the reaction MoBr4* + SiH3* → MoBr3* + SiH3Br* on Mo/Si-terminated tetragonal MoSi2(110) was studied in optB88-vdW//rev-vdW-DF2 (remark: the same calculation in rev-vdW-DF2 missed its lab check), where its activation barrier from the separately adsorbed reactants equals 0.68 eV.

cyclo[C(O)CCH2CHCHCCHCH]* + O* → cyclo[C(O)CCHCHCHCCHCH]* + OH* on Rh(100) was studied in r2SCAN+rVV10//rev-vdW-DF2 (remark: the same calculation in rev-vdW-DF2 missed its lab check), where its activation barrier from the separately adsorbed reactants equals 1.14 eV.

Within RPBE//rev-vdW-DF2, the reaction IrF6* + B* → IrF5* + BF* on Ir(100) is found to have an activation barrier from the separately adsorbed reactants of 0.68 eV.